compound  case  theory  result
α-cristobalite SiO2(101) with 4.9 single silanols per nm²  reaction O-WF5* + iPrOH → O-WF4(OiPr)* + HF (co-reactant's ligand exchange; following O-H* + WF6 → O-WF5* + HF; the grafted W is bonded to one O of the surface), 1.63 nm² cell  r²SCAN+rVV10  highest occupied level of the slab (after the step, with any gaseous product gone, relative to vacuum) -7.99 eV; lowest unoccupied level of the slab (after the step, with any gaseous product gone, relative to vacuum) -4.24 eV; change in the cell's outward dipole (after the step, with any gaseous product gone, from the surface before the step) 0.38 e Å
monoclinic HfO$_2$($\bar{1}$11) hydroxylated to 2.3 terminal OH/nm² and 2.3 bridging OH/nm²  reaction O-H* + AlBr3 → O-AlBr2* + HBr (first ligand exchange), 1.31 nm² surface cell  r²SCAN+rVV10  highest occupied level of the slab (before the step, relative to vacuum) -7.02 eV; lowest unoccupied level of the slab (before the step, relative to vacuum) -2.18 eV